Simulation summary

Calculations on rocksalt BaTe (Fm-3m) (temperature: 300, bands: hse06, carriers: electrons, doping: 19) with AMSET (r²SCAN's bands fitted to HSE06's, with spin-orbit coupling) yield a mobility of electrons at 300 K by AMSET of 29 cm²/(V s), a mobility of electrons at 300 K by AMSET along the second-best axis of 29 cm²/(V s), a share of polar phonons in the pure crystal's scattering of electrons at 300 K of 98 %, a rate at which polar phonons scatter electrons in the pure crystal at 300 K of 162.0 per ps, a mobility with 10¹⁹ electrons per cm³ at 300 K by AMSET of 78 cm²/(V s) and a conductivity with 10¹⁹ electrons per cm³ at 300 K by AMSET of 126 S/cm.

With AMSET in r²SCAN with spin-orbit coupling, we obtain for rhombohedral GaAlO3 (R3m) (temperature: 300, carriers: electrons, doping: 19) a mobility of electrons at 300 K by AMSET of 195 cm²/(V s), a Seebeck coefficient with 10¹⁹ electrons per cm³ at 300 K by AMSET of -126 μV/K and a peak power factor with electrons at 300 K by AMSET of 3.5 μW/(cm K²).

With AMSET in r²SCAN with spin-orbit coupling, we obtain for rosiaite-type SrSb2O6 (temperature: 300, carriers: electrons, doping: 19) a mobility of electrons at 300 K by AMSET of 43 cm²/(V s), a Seebeck coefficient with 10¹⁹ electrons per cm³ at 300 K by AMSET of -169 μV/K and a peak power factor with electrons at 300 K by AMSET of 3.1 μW/(cm K²).

With AMSET, without screening, in r²SCAN with spin-orbit coupling, we obtain for Au3NbTe4 (P-43m) (temperature: 300, carriers: electrons, doping: 19) a mobility of electrons at 300 K by AMSET of 36 cm²/(V s) and a Seebeck coefficient with 10¹⁹ electrons per cm³ at 300 K by AMSET of -512 μV/K.

With AMSET in r²SCAN with spin-orbit coupling, we obtain for ZnGa2GeO6 (R3) (temperature: 300, carriers: electrons, doping: 19) a mobility of electrons at 300 K by AMSET of 282 cm²/(V s), a Seebeck coefficient with 10¹⁹ electrons per cm³ at 300 K by AMSET of -107 μV/K and a peak power factor with electrons at 300 K by AMSET of 3.7 μW/(cm K²).